FeGe2 in Fmmm, +2% biaxial strain in the (110) plane, other dimensions held
functional: DFT-PBEsol
remark: doubtful
energy relative to the unstrained cell: 11.75 meV/atom

ordered Cd₀.₅Zn₀.₅WO₄ in #3, +3% shear strain between [001] and [010]
functional: DFT-PBEsol
energy relative to the unstrained cell: 1.980 meV/atom
shear stress: 1.795 GPa

LuTiO₃Cl in #12, +1.6% biaxial strain in the (010) plane
functional: DFT-PBE
energy relative to the unstrained cell: 3.232 meV/atom
mean in-plane stress, positive in tension: 2.350 GPa

ordered Ba₀.₅Sr₀.₅TiO₃ in #123, +3.6% biaxial strain in the (110) plane
functional: PET-OMat-S (machine-learned potential)
energy relative to the unstrained cell: 28.74 meV/atom
mean in-plane stress, positive in tension: 9.398 GPa